Computed values

With GGA-PBEsol, we obtain for the (0 1 0) surface of Sr<sub>2</sub>Pd<sub>2</sub>Zn<sub>3</sub> (C2/m) (10.3 Å thin film) a specific surface energy of 0.99 J/m2. Calculations on Pd<sub>7</sub>PtSn (Fmm2) with optPBE-vdW yield a formation energy from the elements of -0.22 eV per atom. Calculations on the (1 0 0) surface of BaSe<sub>2</sub>S (P-42<sub>1</sub>m) (3.5 Å thin film) with PBEsol+D3(BJ) yield a CBM depth below vacuum of 3.47 eV. Calculations on a N-for-Se substitution (N<sub>Se</sub>) in Ag<sub>3</sub>TeSe<sub>3</sub>Br (R3m) (1-in-12 replacement) with r2SCAN meta-GGA yield a calculated largest E<sub>g</sub> near the Fermi energy of 1.110 eV and a calculated electronic gap between occupied and empty levels of 0.000 eV. Calculations on the (1 0 0) surface of silver indium sulfide (AgInS<sub>2</sub>) (Pmn2<sub>1</sub>) (8.2 Å thin film) with PBEsol+D3(BJ) yield a valence band maximum below the vacuum level of 5.81 eV. Calculations on a neutral interstitial He atom (He<sub>i</sub>) in Pd<sub>9</sub>CuBi<sub>2</sub> (P4/mmm) (24-atom cell, chemical potentials of the pure elements) with GGA-PBEsol yield a ΔE<sub>f</sub> of 3.33 eV. Calculations on an As-for-O substitution (As<sub>O</sub>) in double perovskite MgLa<sub>2</sub>GeO<sub>6</sub> (1-in-18 replacement) with r2SCAN meta-GGA yield a substitution energy of 8.01 eV. Calculations on Pt<sub>2</sub>TeSCl<sub>4</sub> (P1) with vdW-DF2 yield a hole eff. mass (directional harmonic avg.) of 1.283 m_e.